| crystal | space group | functional | average electron effective mass [mₑ] |
|---|---|---|---|
| SrCr2O5 | P21/m | r2SCAN meta-GGA | 3.54 |